Within DD-PBE0 on HSE06 geometries, the silicon–strontium complex (Si_La–Sr_La) in hexagonal La₂O₃ (charge +1, spin 1/2, about C1 symmetry, nucleus: La with 7 O at 2.33 to 2.69 Å, 2.61 Å from the atom with the most spin) (remark: a lower, rearranged state exists; the isotropic part lacks core polarization) is found to have an isotropic hyperfine constant a_iso of ¹³⁹La of 7.62 MHz and a ¹³⁹La dipolar hyperfine term A_dip (A∥ = A_iso + 2A_dip) of 30.7 MHz.